DFT results

When a surface Cu atom (bonded to 9 Cu, and to N of the adsorbate; 0.4 Å above the adsorbate-free surface's top heavy atom; one of 3 alike) beside intact adsorbed ZrCp(NMe2)3 on uncovered (111) face of copper (surface coverage 0.67 nm⁻²) is calculated with PBEsol ΔSCF on r²SCAN+rVV10 geometries (remark: its lab check passed, but had no case like this), the Cu 2p3/2 core-level binding energy relative to E_F (calibrated against one experimental peak) is 932.58 eV and the copper 2p3/2 core-electron binding energy shift (ΔCEBE) from the same level in the substrate is -0.23 eV.